[r²SCAN with spin–orbit coupling] monoclinic Sr2MgMoO6 in P21/c: energy separation of the spin-split valence bands = 0.00 meV, spin-splitting coefficient αVB = 0.00 eV Å, spin-splitting energy ΔE (CB) = 0.00 meV, CB spin-splitting coefficient α = 0.00 eV Å